Computed values

1. alpha-Ti (P6₃/mmc), +1% biaxial strain parallel to (0001): GFN1-xTB (tight binding) energy relative to the unstrained cell 3.794 meV/atom, mean in-plane stress, positive in tension 2.503 GPa
2. TiSSe, sheet, -1.2% uniaxial strain in its plane, at right angles to a shortest lattice vector: PET-OMat-S (machine-learned potential) energy relative to the unstrained cell 0.983 meV/atom, uniaxial stress, positive in tension -0.763 N/m
3. hexagonal diamond (C), -1.5% biaxial strain parallel to (101̄0): AIREBO (force field) energy relative to the unstrained cell 11.23 meV/atom, mean in-plane stress, positive in tension -22.12 GPa
4. orthorhombic HfNiGe₂ (Pmn2₁), ε_[001] = +1.2%, uniaxial: SevenNet-0 (machine-learned potential) energy relative to the unstrained cell 0.575 meV/atom, uniaxial stress, positive in tension 0.930 GPa
5. monoclinic GeSi₇ (Pm), ε_[001] = -1.2%, uniaxial: r²SCAN energy relative to the unstrained cell 1.656 meV/atom, uniaxial stress, positive in tension -2.158 GPa
6. orthorhombic ZnSnPAs (I2₁2₁2₁), -1% biaxial strain parallel to (001): PBE energy relative to the unstrained cell 1.514 meV/atom, mean in-plane stress, positive in tension -0.954 GPa
7. tetragonal Mg₂CdZnO₄ (P4/mmm), under biaxial strain of +2% in the (110) plane, other dimensions fixed: PBEsol energy relative to the unstrained cell 9.066 meV/atom, mean in-plane stress, positive in tension 6.851 GPa
8. PdNi6AgIn4 (Pmm2), +2.25% biaxial strain in the (001) plane: PET-OMAD-S (machine-learned potential) energy relative to the unstrained cell 9.136 meV/atom, mean in-plane stress, positive in tension 3.923 GPa
9. tetragonal Sr₂FeNbO₆ (P4/mmm), under biaxial strain of +4.5% in the (110) plane, other dimensions fixed: MACE-MPA-0 (machine-learned potential) energy relative to the unstrained cell 50.95 meV/atom, mean in-plane stress, positive in tension 12.49 GPa
10. monoclinic ZrNb₇ (P2/m), under biaxial strain of -2.25% in the (100) plane, other dimensions fixed: GFN1-xTB (tight binding) (remark: doubtful: it relaxed to a cell whose proportions differ from the given one's by over 8%) energy relative to the unstrained cell 15.11 meV/atom, mean in-plane stress, positive in tension -6.990 GPa
11. TiF2Br2 (Cmmm), +0.8% biaxial strain in the (010) plane: optB88-vdW energy relative to the unstrained cell 1.535 meV/atom, mean in-plane stress, positive in tension 1.224 GPa
12. tetragonal Sn₃PbSe₂Te₂ (I4/mmm), -1.5% biaxial strain parallel to (001): optB88-vdW energy relative to the unstrained cell 5.842 meV/atom, mean in-plane stress, positive in tension -2.070 GPa
13. Ag5CuSn2 (Pmm2), +1.2% uniaxial strain along [100]: PET-MAD-S 1.6 (machine-learned potential) energy relative to the unstrained cell 0.530 meV/atom, uniaxial stress, positive in tension 0.782 GPa
14. monoclinic ZrCl₄ (P2/c), +2.25% shear, axes [010] and [001]: PET-OMAD-S+D3(BJ) (machine-learned potential) energy relative to the unstrained cell 0.473 meV/atom, shear stress 0.260 GPa
15. monoclinic SnGe₃Si₂N₈ (Pm), ε_[100] = -1.5%, uniaxial: MACE-MPA-0 (machine-learned potential) energy relative to the unstrained cell 1.244 meV/atom, uniaxial stress, positive in tension -2.086 GPa
16. hexagonal CoCu (P6̄m2), under biaxial strain of -2.4% in the (112̄0) plane, other dimensions fixed: SevenNet-l3i5 (machine-learned potential) energy relative to the unstrained cell 20.47 meV/atom, mean in-plane stress, positive in tension -12.71 GPa
17. chalcopyrite AgAlSe₂, -1.5% biaxial strain parallel to (100): PET-OMAD-S+D3(BJ) (machine-learned potential) energy relative to the unstrained cell 1.515 meV/atom, mean in-plane stress, positive in tension -0.725 GPa
18. tetragonal Co₂NiSi₆ (I4/mmm), +1% biaxial strain parallel to (001): PET-OMat-S (machine-learned potential) energy relative to the unstrained cell 1.401 meV/atom, mean in-plane stress, positive in tension 1.721 GPa
19. BaSrIrO4 (I4mm), +1.6% biaxial strain in the (001) plane: SevenNet-l3i5 (machine-learned potential) energy relative to the unstrained cell 4.710 meV/atom, mean in-plane stress, positive in tension 2.917 GPa
20. Pt2Ni2GeSi3 (Pm), -0.8% biaxial strain in the (001) plane: SevenNet-0 (machine-learned potential) energy relative to the unstrained cell 0.902 meV/atom, mean in-plane stress, positive in tension -1.280 GPa
21. GeSnS₂Se₂, nanosheet, biaxial in-plane strain ε = -2.4%: PBE+D3(BJ) energy relative to the unstrained cell 13.88 meV/atom, mean in-plane stress, positive in tension -2.559 N/m
22. rock-salt ZnO (Fm-3m), +4.5% shear strain between [110] and [001]: CHGNet 0.3.0 (machine-learned potential) energy relative to the unstrained cell 4.412 meV/atom, shear stress 3.272 GPa
23. Ga3P2Sb (I-4m2), -4.5% biaxial strain in the (110) plane: PBE energy relative to the unstrained cell 36.49 meV/atom, mean in-plane stress, positive in tension -5.838 GPa
24. orthorhombic RuIrO₄ (Cmmm), -2.25% biaxial strain parallel to (100): r²SCAN (remark: doubtful) energy relative to the unstrained cell 25.36 meV/atom
25. tetragonal GeSi₆C₇ (I4̄m2), -2% biaxial strain parallel to (100): PBE energy relative to the unstrained cell 14.93 meV/atom, mean in-plane stress, positive in tension -11.25 GPa
26. Ba2HfZrO6 (P4/mmm), -1.5% uniaxial strain along [110]: PBEsol energy relative to the unstrained cell 2.648 meV/atom, uniaxial stress, positive in tension -3.734 GPa
27. monoclinic Hf₄AgZnAl₆ (C2/m), +4.5% shear, axes [010] and [100]: MACE-MPA-0 (machine-learned potential) energy relative to the unstrained cell 9.107 meV/atom, shear stress 3.699 GPa
28. tetragonal MnCo₄Ni₃ (P4̄m2), -3% biaxial strain parallel to (100): MEAM (force field) energy relative to the unstrained cell 17.10 meV/atom, mean in-plane stress, positive in tension -8.531 GPa
29. rhombohedral ZnSiN₂ (R3m), -2.4% biaxial strain parallel to (0001): LDA energy relative to the unstrained cell 16.32 meV/atom, mean in-plane stress, positive in tension -11.03 GPa
30. MoWO6 (P4/mmm), +1% biaxial strain in the (001) plane: LDA energy relative to the unstrained cell 5.786 meV/atom, mean in-plane stress, positive in tension 6.679 GPa
31. orthorhombic SiGe₇ (Pmm2), -0.5% biaxial strain parallel to (001): MACE-MPA-0 (machine-learned potential) energy relative to the unstrained cell 0.595 meV/atom, mean in-plane stress, positive in tension -0.834 GPa
32. tetragonal Ni₈CO (P4/mmm), ε_[001] = +2%, uniaxial: PET-OMat-S (machine-learned potential) energy relative to the unstrained cell 2.031 meV/atom, uniaxial stress, positive in tension 2.892 GPa